* AlN, Mg dopant on an Al site paired with a Zr dopant on an Al site, spin-1/2 center with charge -1, near-Cs symmetry: DD-PBE0 on HSE06 geometries net spin on all the Al atoms 0.15 electrons, net spin on all the Mg atoms 0.02 electrons, net spin on all the N atoms 0.22 electrons, net spin on all the Zr atoms 0.62 electrons